First-principles data

Compound & Theory & Remark & Result \\
\hline
crystalline NbTaN$_2$/a-HfO$_2$ stack & DFT (r2SCAN) & a learned potential made the glass; this method failed its lab check & metal gate effective work function 3.640 eV \\
CrRu on amorphous Al2O3 & DFT (r2SCAN) & a learned potential made the glass; this method failed a lab check: effective work function on HfO₂ & metal gate effective work function 4.228 eV \\
Al3Cd on amorphous SiO2 & DFT (r2SCAN) & a learned potential made the glass & metal gate effective work function 3.984 eV; metal work function after separation from the dielectric 4.084 eV; work per unit area to separate the interface without relaxation 0.597 J m-2 \\
GaMo/a-Al$_2$O$_3$ stack & DFT (r2SCAN) & a learned potential made the glass; this method failed a lab check: effective work function on HfO₂ & metal gate effective work function 4.216 eV \\
crystalline MoNbC2 on amorphous HfO2 with 4.5 O/nm² between them & DFT (r2SCAN) & a learned potential made the glass; this method failed its lab check & metal gate effective work function 4.174 eV \\
crystalline TaC/a-Al$_2$O$_3$ stack, with 7 interfacial O atoms per nm² & DFT (r2SCAN) & a learned potential made the glass; this method failed its lab check & metal gate effective work function 4.188 eV \\
crystalline HfRe/a-HfO$_2$ stack, with 2 interfacial O atoms per nm² & DFT (r2SCAN) & a learned potential made the glass; this method failed its lab check & metal gate effective work function 3.791 eV \\
crystalline W3Hf on amorphous ZrO2 with 4.5 O/nm² between them & DFT (r2SCAN) & a learned potential made the glass; this method failed its lab check & metal gate effective work function 3.728 eV \\
Mg$_3$Al/a-HfO$_2$ stack & DFT (r2SCAN) & a learned potential made the glass; this method failed a lab check: effective work function on HfO₂ & metal gate effective work function 3.313 eV \\
BeW on amorphous ZrO2 & DFT (r2SCAN) & a learned potential made the glass; this method failed a lab check: effective work function on HfO₂ & metal gate effective work function 3.911 eV \\
W3Be on amorphous SiO2 & DFT (r2SCAN) & a learned potential made the glass & metal gate effective work function 4.065 eV; metal work function after separation from the dielectric 4.318 eV \\
crystalline Ni$_3$Ta/a-Al$_2$O$_3$ stack & DFT (r2SCAN) & a learned potential made the glass; this method failed its lab check & metal gate effective work function 4.273 eV \\
RhRu/a-SiO$_2$ stack & DFT (r2SCAN) & a learned potential made the glass & metal gate effective work function 4.322 eV; metal work function after separation from the dielectric 4.639 eV; work per unit area to separate the interface without relaxation 0.575 J m-2 \\
crystalline Ti$_3$VN$_4$/a-HfO$_2$ stack & DFT (r2SCAN) & a learned potential made the glass; this method failed its lab check & metal gate effective work function 3.902 eV \\
Cr$_3$Mg/a-HfO$_2$ stack & DFT (r2SCAN) & a learned potential made the glass; this method failed a lab check: effective work function on HfO₂ & metal gate effective work function 3.267 eV \\
RhV/a-ZrO$_2$ stack & DFT (r2SCAN) & a learned potential made the glass; this method failed a lab check: effective work function on HfO₂ & metal gate effective work function 4.159 eV \\